[r2SCAN+rVV10] otherwise H-covered Si(001) with a (2×1) reconstruction, reaction H2S(g) → SH* + H* (dissociative adsorption) at the two atoms of one dimer (bare Si and bare Si), lateral cell area of 2.36 nm² (remark: not checked against measurements): pre-reaction adsorption energy, negative when bound = -0.73 eV, reaction energy from separated reactants to product = -2.76 eV
[r2SCAN+rVV10] Ba2SnO4 in the Ruddlesden-Popper structure, I4/mmm, zero stress, ideal RP cell axes, a ≤ b: a-axis length = 4.144 Å, b-axis length = 4.144 Å, lattice constant c = 13.277 Å, cell volume divided by the number of formula units = 113.98 Å^3
[r²SCAN] non-crystalline In-Zn oxide of metal composition In:Zn = 1:3, In atom (bonded to 6 O; to 5 O without the defect; 3.90 Å from the defect) at an O vacancy (charge 0; the missing O was bonded to 1 In and 3 Zn; nearest metals Zn at 1.8 Å, Zn at 1.8 Å, Zn at 1.8 Å, In at 2.2 Å and Zn at 3.1 Å) (remark: not checked against measurements; a learned potential made the glass; includes a lasting rearrangement of the glass; with the core hole its sign may differ): initial-state chemical shift of the In 1s binding energy from its mean in the defect-free film = 0.16 eV, initial-state chemical shift of the In 1s XPS binding energy from the same atom's defect-free value = -0.06 eV
[PBE0-D3(BJ)] gaseous Hf(vinyl)Cl3: Hf-C internuclear separation (center-ligand) = 2.157 Å, Hf-Cl internuclear separation (center-ligand) = 2.311 Å, IAO partial charge of the central Hf atom = 1.28 e, Q_Bader of the central Hf = 2.38 e
[BEEF-vdW on rev-vdW-DF2 geometries] pristine (111) facet of Cu, ordered monolayer of the thiol C12H23F3S (R-SH → RS* + ½ H2, R = 12,12,12-trifluorododecyl), 4.55 molecules/nm², 1 per cell (remark: not checked against measurements): surface work function prior to functionalisation = 4.98 eV
[PBEsol ΔSCF on r2SCAN+rVV10 geometries] bare CoSi2(111), ending in a Si-Co-Si trilayer, O atom (in C2CoNO3; bonded to N) of reacted Co(CO)3(NO) (split into C2CoNO3 (on Co and Si) and CO (on Co)), coverage 0.91 per nm² (remark: its lab check passed, but had no case like this; other products may be lower): BE(O 1s) relative to the Fermi edge with single-line experimental calibration = 532.82 eV
[RPBE] a 5-atom Ni cluster on Rh(111), unreacted with the surface (remark: the same calculation in r2SCAN+rVV10 missed its lab check): energy of the heaped or upright form less the flat-lying form = 0.76 eV
[HSE06 on r2SCAN geometries] InGaZnO4 (amorphous, low density, 5.24 g/cm³), O atom (bonded to 2 Ga and 1 Zn at 1.81 to 2.09 Å), sample 1, generated by quenching, no defect introduced (remark: such values missed their lab check; a learned potential made the glass): ¹⁷O quadrupole coupling C_Q (eQV_zz/h) = 5.61 MHz
[scalar-relativistic ωB97M-V] isolated neutral Ar–Ba atom pair, energy: CM frame, scattering: classical, potential: repulsive part, state: lowest found (remark: not checked against measurements): σ_MT(E = 100 eV) = 5.20 Å², σ_MT(E = 300 eV) = 3.00 Å², σ_MT(E = 1000 eV) = 1.44 Å², σ_MT(E = 3000 eV) = 0.703 Å²
[transition-state theory on HSE06-D3(BJ)//r2SCAN+rVV10] amorphous SiO2 surface bearing 4.1 OH groups per nm², reaction O-H* + HfCp(NMe2)3 → O-Hf(C5H5)(NMe2)2* + HNMe2 (HfCp(NMe2)3 = (cyclopentadienyl)tris(dimethylamido)hafnium) at a full inhibitor layer of bis(dimethylamino)dimethylsilane (bound by SiMe2(NMe2)2 + H* → SiC4H12N* + C2H7N; 2.1 per nm²), 1.45 nm² periodic slab, gas held at 10 Pa (remark: not checked against measurements; an unconfirmed saddle; one patch of a glass that a learned potential made; the slab has a lower form; with estimated vibrations): activation energy for reaction out of the adsorbed state from the Arrhenius equation at 250 °C = 0.77 eV, decadic logarithm of the rate coefficient in s⁻¹ for reaction out of the adsorbed state at 250 °C = 2.4, base-10 logarithm of the reactive sticking coefficient, 250 °C = -9.5
[r2SCAN+rVV10] MoF6/fluorinated w-ZnO(10-10) (11.9 F nm⁻²), non-dissociative adsorption, θ = 0.75 nm⁻² (remark: not checked against measurements; partly dissociated, with a bond stretched by over 18%; the surface is metastable, as it has a lower form; at best metastable, as a reacted form is lower in r2SCAN+rVV10; a bond of the surface opens): ΔE_ads (negative means binding) = -1.22 eV
[r2SCAN+rVV10] short-circuited Mo(110)/Hf0.5Zr0.5O2(001)/Mo(110) capacitor with a polar Pca2_1 film, 8 cation planes thick, ordered alloy, bcc Mo strained to fit the film, abrupt single-domain model, polarization counted from cubic fluorite, with 1/2 O removed and 1/2 N added for each outermost cation at its top interface, polarized away from the top interface (remark: not checked against measurements): P_z(mid-film structure) − P_z(cubic fluorite) at zero field = 54.8 μC cm⁻², electric displacement at the centre of the film = 54.6 μC cm⁻², relative change in out-of-plane lattice spacing from bulk to film center at the same in-plane lattice = 0.0 %, average out-of-plane polar cation–anion displacement in the bulk = 0.29 Å
[ωB97X-D3(BJ)] the gas-phase abstraction Ni(tmeda)Cl2 + CH3 → Ni(CH3N(CH3)CH2CHN(CH3)CH3)Cl2 + CH4, tmeda: tetramethylethylenediamine: length of the newly formed C–H bond in the second product = 1.10 Å, BO_Mayer(C–H) of the new bond in product 2 = 1.00, q(C) (Hirshfeld, second product) = -0.17 e
[harmonic transition-state theory on RPBE//rev-vdW-DF2] reaction Mo(NH2)(Cp)* → MoCp(NH)* + H* on Mo/N-terminated β-Mo2N(001): log10 of the forward rate constant in s⁻¹ at 200 °C = 4.3, log10 of the forward rate constant in s⁻¹ at 300 °C = 5.8, log10 of the forward rate constant in s⁻¹ at 400 °C = 6.9, log10 k_b (s⁻¹ per site, unit coverages) at 300 °C = 0.6
[transition-state theory on ωB97M(2)//PBE0-D3(BJ)] gas-phase reaction Y(OEt)3 → Y(OH)(OEt)2 + C2H4 (remark: not checked against measurements): log10 of the high-pressure-limit rate constant in s⁻¹ at 200 °C = -17.7, log10 of the high-pressure-limit rate constant in s⁻¹ at 300 °C = -12.3, log10 of the high-pressure-limit rate constant in s⁻¹ at 400 °C = -8.4
[r²SCAN] a-InGaZnO (In:Ga:Zn = 1:3:6), Zn atom (neighbours O at 1.91, 1.93, 1.94 and 2.03 Å; H at 1.76 Å; nearest metal Zn at 2.98 Å; 1.76 Å from the defect) at interstitial H (charge 0; as H on metal; nearest metals Zn at 1.8 Å, Zn at 1.8 Å, Zn at 2.1 Å, Zn at 2.4 Å and Ga at 3.0 Å) (remark: a learned potential made the glass; the structure isn't a minimum in HSE06; this form is never the stable one in HSE06): s-channel spin population in the atom's projector augmented-wave sphere = -0.010 electrons, p component of the local spin magnetization in the PAW sphere = -0.010 electrons, n_d↑ − n_d↓ in the atom's PAW sphere = 0.096 electrons
[r2SCAN+rVV10] hexagonal CaGeO3 with 4H stacking, space group P31c, zero stress (remark: not checked against measurements; the 4H hexagonal cell's phonons weren't tested): smallest of the lattice parameters a, b and c = 5.347 Å, intermediate lattice parameter = 5.347 Å, longest lattice parameter = 9.072 Å, cell volume divided by the number of formula units = 56.16 Å^3, max. displacement from ideal site = 0.72 Å
[vdW-DF2] HfCp(NMe2)3 adsorbed on bare Ti(0001), coverage 0.84 per nm², reacted: split into HfC11H21N3 (on Ti) and 2 × H (on Ti), 2 C-H bonds opened (remark: the same calculation in r2SCAN+rVV10 missed its lab check; other products may be lower): reaction energy for chemisorption from the gas, with reaction at the surface (negative = exothermic) = -3.92 eV
[rev-vdW-DF2] SiF2N(CH3)2 adsorbed on Ru/Si-terminated CsCl-type RuSi(110): sum of net atomic Bader charges over the adsorbate = 0.05 e, ΔWF on adsorption, 0.97 nm² per adsorbate = -0.21 eV, upper end of the adsorbate's harmonic vibrational spectrum = 3027 cm⁻¹
[LAK on r2SCAN geometries] In2O3 in the amorphous state, In atom (bonded to 5 O; 3.25 Å from the defect) at interstitial H (charge +1; as a hydroxyl; nearest metals In at 2.6 Å, In at 2.6 Å, In at 2.7 Å, In at 3.1 Å and In at 3.3 Å) (remark: such values missed their lab check, which had only other elements; a learned potential made the glass): indium-115 quadrupolar coupling C_Q = -113 MHz
[harmonic transition-state theory on rev-vdW-DF2] elementary step CH3CH2CH2* + * → CH3CHCH2* + H* on Co(0001) (remark: this method missed its lab check on barriers): log10 of the forward rate constant in s⁻¹ at 200 °C = 12.2, log10 of the forward rate constant in s⁻¹ at 300 °C = 12.3, log10 of the forward rate constant in s⁻¹ at 400 °C = 12.4, log10 k_b (s⁻¹ per site, unit coverages) at 300 °C = 8.5
[DFT-LDA] Ca/Hf co-substituted wurtzite GaN with cation-site fractions of 8.33% Ca and 8.33% Hf, film orientation (0001), -2% biaxial strain, Ga40Ca4Hf4N48 simulation cell, one quasi-random structure (remark: not checked against measurements): clamped static relative permittivity perpendicular to the c axis = 10.16, static relative permittivity ε_r along c at constant strain = 12.12
[rev-vdW-DF2] CCHCHCHCCC on Al/Ni-terminated NiAl(110) (remark: this method missed its lab check): E_f (vs. CH4(g), H2(g)) = 10.23 eV
[transition-state theory on optB88-vdW//r2SCAN+rVV10] clean (0001) surface of ruthenium, HfI4 adsorbed on a full inhibitor layer of pyridine (bound by pyridine → pyridine*; 2.5 per nm²), 1.57 nm² periodic slab, gas held at 10 Pa (remark: not checked against measurements; with estimated vibrations): log10 of the equilibrium fractional coverage by the intact molecule at 250 °C, ignoring reactions = -7.6
[r²SCAN] RhAl (space group Pm-3m), off-center N on Rh's site: point-defect relaxation volume from a 216-site supercell calculation = -0.6 Å^3, minimum interatomic distance between the defect atom and Al = 1.95 Å, Δr(N), displacement of the defect atom from the site centre = 1.20 Å, Q_Bader(N), defect atom = -2.25 e
[rev-vdW-DF2] elementary step IrI3* + * → IrI2* + I* on Ir(111) (remark: this method missed its lab check): activation barrier relative to the adsorbed reactant = 0.22 eV
[harmonic transition-state theory on rev-vdW-DF2] reaction cyclo[CH(SiH3)CHCHCHCH]* → (Cp)* + SiH3* on Sc/Si-terminated ScSi(010) (axes c < a < b) (remark: this method missed its lab check on barriers): log10 k_b (s⁻¹ per site, unit coverages) at 300 °C = 1.7, log10 of the probability of reaction per surface impingement from the gas at 300 °C = 0.0
[harmonic transition-state theory on rev-vdW-DF2] scission of SiFI3* into SiFI2* and I* on the (100) face of the δ phase of Ni2Si terminated by Ni (axes b < a < c) (remark: this method missed its lab check on barriers): log10 of the forward rate constant in s⁻¹ at 200 °C = 12.0, log10 of the forward rate constant in s⁻¹ at 300 °C = 12.3, log10 of the forward rate constant in s⁻¹ at 400 °C = 12.4, log10 k_b (s⁻¹ per site, unit coverages) at 300 °C = -6.4, log10 of the probability of reaction per surface impingement from the gas at 300 °C = 0.0
[PBEsol on r2SCAN+rVV10 geometries] free-standing (110) film of 5 cation layers cut from zinc blende (F-43m) AlN, hkl relative to a 4.4 Å × 4.4 Å × 4.4 Å cell, unpassivated (remark: not checked against measurements): specific surface energy (mean of both faces) = 2.5 J/m², energy relative to bulk wurtzite (P63mc) = 873.2 meV per cation, energy of the crystal that it was cut from relative to the bulk wurtzite (P63mc) phase = 44.7 meV per cation, vacuum-level difference ΔE_vac between the two sides (absolute value) = 0.00 eV
[transition-state theory on r2SCAN+rVV10] amorphous HfO2 surface bearing 6.7 OH groups per nm², reaction MoO2Cl2 → MoO2Cl* + Cl* at a full inhibitor layer of trimethoxy(propyl)silane (bound by Si(nPr)(OMe)3 + H* → SiC5H13O2* + CH4O; 2.5 per nm²), less one molecule per cell,, 1.19 nm² periodic slab, gas held at 10 Pa (remark: not checked against measurements; from a constrained structure, not a true saddle; one patch of a glass that a learned potential made; the product can fall back, so it assumes a further step that takes 1 s; with estimated vibrations): log10 of the site-normalised net rate (s⁻¹) at 250 °C, parallel reactions not considered = -1.6, log10 of the site-normalised net rate (s⁻¹) at 400 °C, parallel reactions not considered = -3.0, log10 of the site-normalised net rate (s⁻¹) at 550 °C, parallel reactions not considered = -4.9
[HSE06 on r2SCAN geometries] non-crystalline In-Ga oxide of metal composition In:Ga = 1:1, O atom (bonded to 2 In and 1 Ga; 3.19 Å from the defect) at an O vacancy (charge +2; the missing O was bonded to 2 In and 1 Ga; nearest metals In at 2.2 Å, In at 2.2 Å, Ga at 2.3 Å, Ga at 3.5 Å and Ga at 3.5 Å) (remark: such values missed their lab check; a learned potential made the glass): ¹⁷O quadrupole coupling C_Q (eQV_zz/h) = 5.89 MHz
[r2SCAN+rVV10//rev-vdW-DF2] cyclo-CH2CH2CH2CHCH adsorbed on the Si/Ti-terminated Ti5Si3(0001) surface (remark: the same calculation in rev-vdW-DF2 missed its lab check on binding energies; run without spin, with rev-vdW-DF2's change with spin added; the program warned about an electronic state): harmonic free energy of adsorption at 10 Pa and 200 °C = -0.83 eV, harmonic free energy of adsorption at 10 Pa and 300 °C = -0.55 eV, harmonic free energy of adsorption at 10 Pa and 400 °C = -0.27 eV